DFT results

Compound; System; Functional; Remark; Diffusion barrier of the Rh self-interstitial along [-101] [eV]; Diffusion barrier of the Rh self-interstitial along [1-21] [eV]
Rh self-diffusion along the coincidence interface of Rh(111) with bcc Ta(110); matched at 6:5 surface cells, rotated by 19.5°, Ta strained by -0.4% and -2.4%; DFT-r2SCAN; "this method missed its lab check; an idealized interface; metastable, as the host can rebuild around the defect; the defect probably lies lower away from the interface"; 0.71; 0.71